Simulation summary

When Al2GaB2As5 (R3m) is calculated with evGW0@r2SCAN, the theoretical Eg^dir is 1.138 eV and the median energy of optical transitions is 5.572 eV.

When C3H3FN2O3 (P2_1/m) is calculated with r2SCAN+D3(BJ), the ΔEf is -0.26 eV per atom.

When TiSiP (P4/nmm) (under uniaxial strain of +1% in the [110] direction) is calculated with r²SCAN, the electronic density of states near the Fermi level (within about 0.2 eV) is 0.336 states/eV per atom, the E_strain is 1.432 meV/atom and the uniaxial stress σ (positive in tension) is 3.134 GPa.

When SnZnPb2Te4 (R3m) is calculated with GGA-PBEsol, the ΔEf is -0.27 eV per atom.

We ran GGA-PBEsol on PtSn3S7Te (R3m) (under uniaxial strain of +3% in the [0001] direction) and found that its atomic volume is 24.2 Å³/atom.

We ran r²SCAN on V2S3O9 (P1) and found that its maximum local spin moment is 1.830 Bohr magnetons.

We ran r²SCAN on Li7Pt (Fm-3m) ((001) in-plane biaxial strain of +2%) (remark: doubtful: the k-mesh, or the interpolation on it, may be too coarse) and found that its electronic density of states near the Fermi level (within about 0.2 eV) is 0.334 states/eV per atom.

When InNi2U2 (P4/mbm) ((001) in-plane biaxial strain of +2.4%) is calculated with GGA-PBEsol, the electronic density of states near the Fermi level (within about 0.2 eV) is 2.357 states/eV per atom, the degree of spin polarisation around EF is 69.08 % and the maximum local spin moment is 1.050 Bohr magnetons.